Computed values

| crystal | symmetry | case | functional | remark | result |
|---|---|---|---|---|---|
| reaction Mo(PhMe)2* → Mo(cyclo[C(CH2)CHCHCHCHCH])(PhMe)* + H* on Mo(110) precovered with 9.1 O per nm² | - | cell cross-section 1.75 nm^2 | RPBE//rev-vdW-DF2 | this method puts whole depositions too far uphill; includes a transfer of charge that depends on the cell, and is probably overstated | reaction energy (each species adsorbed separately) 0.67 eV |
| Ni2Si (dinickel silicide) | Pnma | zinc diffusing interstitially, lattice parameters b < a < c | PBEsol on r2SCAN geometries | not checked against measurements | migration barrier (along [010]) 0.89 eV; migration barrier (in all three dimensions) 1.17 eV; solution energy at the highest saddle (against bulk Zn) 4.70 eV; energy of the true interstitial above the lowest form, where it takes a host atom's site 0.60 eV; migration barrier as a true interstitial, never resting on a host atom's site 0.60 eV |
| ordered Hf0.5Zr0.5O2 | Pc | complex formed by lanthanum replacing hafnium and a vacancy on the oxygen sublattice, polar orthorhombic phase, Hf and Zr in alternate (001) planes, charge +2, spin 1/2, on the O site with 2 Hf and 1 Zr at a mean 2.11 Å, about C1 symmetry, nucleus: O with 1 Hf at 2.01 Å, 1 Zr at 2.15 Å and 1 La at 2.46 Å, 2.33 Å from the atom with the most spin | r2SCAN on HSE06 geometries | the defect's images may have set the spin's place; in a test radical the isotropic part was over 25% off the all-electron value | isotropic ¹⁷O hyperfine coupling a -52.6 MHz; axial ¹⁷O hyperfine coupling b (A∥ = a + 2b) -50.5 MHz |
| amorphous Si2N2O surface with 1.7 NH2/nm², 3.4 OH/nm² and 3.4 NH/nm² | - | etch step (*NH)(*O)SiF2 + H2O(g) → (*NH)SiF2(OH) + *OH (H2O breaking the Si-O back bond; once the site has reacted with 1 HF), the Si whose 1.62 Å bond is severed, initially bonded to F (1.58, 1.60 Å), O (1.62 Å) and N (1.68 Å), simulation cell of 1.18 nm² | rev-vdW-DF2//r2SCAN+rVV10 | not checked against measurements; one patch of a glass that a learned potential made; one site of one small amorphous model; the surface is metastable, as it has a lower form | adsorption energy before reaction (negative if bound) -0.64 eV |
| wurtzite Al0.67Sc0.33N with Hf on 4.17% of the cation sites and C on 4.17% of the anion sites | - | stress-free, one quasi-random Al30Sc16Hf2C2N46 cell, uniform polarization reversal through the layered hexagonal structure | HSE06 on r2SCAN+rVV10 geometries | not checked against measurements | switching barrier 74.3 meV per formula unit |
| Ru(acac)2(CO)2 adsorbed on Ru(10-15) | - | acac: acetylacetonate | rev-vdW-DF2 | some starts fell apart, so it may be short-lived | shortest bond from adsorbate Ru to surface Ru 2.78 Å |
| hydroxylated wurtzite ZnO(0001), with 5.6 bridging OH per nm² | - | surface Zn atom (bonded to 3 O, and to C of the adsorbate; 1.2 Å below the adsorbate-free surface's top heavy atom) beside intact adsorbed acetylacetone (enol), coverage 0.92 per nm² | r2SCAN+rVV10 | the slab has an unscreened polarization field; at best metastable, as a reacted form is lower; a bond of the surface opens | shortest bond length Zn-O 1.96 Å; longest bond length Zn-O 2.01 Å; bond length Zn-C (to the adsorbate) 2.13 Å |
| yttrium aluminum garnet (YAG) | - | cobalt replacing aluminum, Wyckoff site 16a, coordination number 6 with O ligands, mean distance 1.92 Å, each chemical potential equal to the energy per atom of the pure element | HSE06 | a hybrid suits this metal reservoir poorly; not checked against measurements | formation energy with Fermi level in mid gap 4.68 eV; most stable charge with Fermi level in mid gap -1 e; formation energy with Fermi level at valence band top (charge +1) 3.59 eV; formation energy with Fermi level at valence band top (charge -1) 7.82 eV |
| gaseous V(NEtMe)3 | - | name: tris(ethylmethylamido)vanadium | binary-encounter-Bethe (BEB) theory on Hartree-Fock orbitals with an ωB97M-V threshold | not checked against measurements; its ionization threshold is unsure | total electron-impact ionization cross section at 8 eV 0.155 Å² |
| amorphous indium gallium zinc oxide with an atomic ratio of In:Ga:Zn = 4:1:1 | - | O atom (bonded to 3 In; 3.47 Å from the defect) at interstitial H (charge +1; as a hydroxyl; nearest metals Zn at 2.5 Å, In at 2.6 Å, In at 2.6 Å, In at 3.3 Å and Zn at 3.4 Å) | HSE06 on r2SCAN geometries | such values missed their lab check; a learned potential made the glass | quadrupole coupling C_Q of ¹⁷O 5.62 MHz |
| amorphous oxide of Ga and Zn in the atomic ratio 2:1 | - | Ga atom (bonded to 4 O; 2.69 Å from the defect) at an O vacancy with one H 2.3 Å away (charge -1; as H on metal; the missing O was bonded to 2 Ga and 1 Zn; the metals nearest to the vacant site are Zn at 1.2 Å, Ga at 1.7 Å, Ga at 2.5 Å, Ga at 3.0 Å and Ga at 3.1 Å) | LAK on r2SCAN geometries | such values missed their lab check; a learned potential made the glass; metals trap two of the electrons | quadrupole coupling C_Q of ⁷¹Ga -16.0 MHz |
| Si(100)-(2×1) with Br-saturated dimers (1 Br on each dimer Si) | - | one impact of a neutral 50 eV Ar atom, incident along the surface normal, on a trajectory passing 0.93 Å from the Br atom 2.1 Å above the top and 0.70 Å from the Si atom at the top, substrate at 0 K | r2SCAN molecular dynamics | one trajectory, not a mean | kinetic energy of the atoms that stay (at the run's end, after 552 fs) 10.09 eV; gain in potential energy (at the run's end, after 552 fs) 15.09 eV; energy carried off by the damping that stands for the surrounding solid (at the run's end, after 552 fs) 17.21 eV |
| zinc-blende gallium arsenide | - | complex formed by selenium replacing arsenic and a vacancy on the gallium sublattice, charge -1, spin 1/2, about Cs symmetry, nucleus: Ga with 4 As at 2.46 to 2.50 Å, 2.47 Å from the atom with the most spin, mean of 2 alike | r2SCAN on HSE06 geometries | probably depends on the cell's size | net spin on the atom (in its Voronoi cell) 0.030 electrons |
| In–O bond cleavage in the indium silicate cluster model In(OH)2(H2O)–OSi(OH)3 by HF with H3O⁺ in aqueous solution | - | 3 extra explicit H2O, [preassociated etchant] = 1 M, via initial coordination of the entering group to the metal | PBE0-D3(BJ)/SMD//B3LYP-D4 | this method missed its lab check; the metal has fewer neighbors than in many solids, so may react far more easily than its film; the metal may hold too few waters; ωB97M-V's barriers on metals are below measured ones; forms with a further bridge, which can be much lower, were left out | Gibbs energy barrier at 25 °C (largest rise from the reactants or any minimum reached first) 47.3 kJ/mol; log10 of the Eyring rate per bond in s⁻¹ (25 °C, 1 mol/L of preassociated etchant) 4.5 |
| rock-salt magnesium oxide | - | complex formed by titanium replacing magnesium and a hydrogen interstitial defect, charge +1, atom: O with 1 Ti at 2.10 Å and 5 Mg at 2.13 to 2.21 Å, 2.1 Å from the defect | r2SCAN ΔSCF | such values missed their lab check | core-level O 1s binding-energy shift (relative to the perfect crystal) 0.62 eV; initial-state part of the O 1s shift (relative to the perfect crystal) 0.99 eV; final-state (screening) part of the O 1s shift (relative to the perfect crystal) -0.37 eV |
| reaction Zr(N(CH3)2)3Cp(g) + 4 AlH3(N(CH3)3)(g) → ZrAl3(s) + AlCp(g) + 4 N(CH3)3(g) + 3 CH3NCH2(g) + 15/2 H2(g) | - | - | RPBE//rev-vdW-DF2 | this method missed its lab check, putting depositions too far uphill | electronic reaction energy 3.02 eV; reaction free energy with each gas at 1 bar (200 °C) -4.21 eV; reaction free energy with each gas at 1 bar (300 °C) -5.55 eV; reaction free energy with each gas at 1 bar (400 °C) -6.90 eV |